Computed values

compound & symmetry & case & functional & remark & result \\
\hline
AlTiO3 & R3c & +3% uniaxial deformation along [1-100], cell otherwise fixed & GGA-PBEsol & - & net magnetization 0.20 Bohr magnetons per atom \\
Nb$_2$LiNaO$_6$ & R3 & +3.6% biaxial strain in the (0001) plane, other dimensions held & mBJ & doubtful & harmonic average of the effective mass of holes over crystal directions 3.972 mₑ \\
B$_2$NP & P$\bar{6}$m2 & - & rev-vdW-DF2 & - & B$_0$ 91 GPa \\
ZnMgO$_2$ & Pmn2$_1$ & - & GGA-PBEsol & - & mean atomic volume 11.9 Å3/atom \\
Ta$_2$Au$_2$P$_3$Cl$_3$ & Amm2 & - & GGA-PBE & - & density of states within about 0.2 eV of the Fermi energy 0.396 states/eV per atom \\
Mg$_2$PBr & P3m1 & -1.2% biaxial strain in the (0001) plane & HSE06@PBE & - & computed direct band gap 2.544 eV \\
Fe$_2$Mn$_2$N & Cmmm & -1.5% uniaxial strain along [001] & GGA-PBEsol & - & unit cell dimension a 5.679 angstrom; unit-cell edge length b 6.490 angstrom; c lattice constant 2.712 angstrom; crystallographic density D$_x$ 7.827 g/cm^3; mean NN distance 1.872 angstrom; minimum first-shell coordination distance d$_{min}$ of Mn 1.933 angstrom \\
CoNi3O4 & P2/m & -0.75% uniaxial strain along [100] & GGA-PBEsol & - & net magnetization 0.12 Bohr magnetons per atom \\